Simulation summary

* amorphous multicomponent oxide with In, Ga and Zn cations in a mole ratio of 2:1:3, Zn atom (bonded to 5 O; 3.38 Å from the defect) at an O vacancy holding one H (charge -1; as H on metal; the missing O was bonded to 2 In and 2 Zn; nearest metals Zn at 1.7 Å, In at 1.8 Å, Zn at 2.0 Å, In at 2.4 Å and In at 3.5 Å): HSE06 on r2SCAN geometries (remark: such values missed their lab check; a learned potential made the glass; it may ionize in a larger cell; metals trap two of the electrons, and in HSE06 such forms are almost never as stable as charge +1) ⁶⁷Zn quadrupole coupling constant (C_Q) -16.3 MHz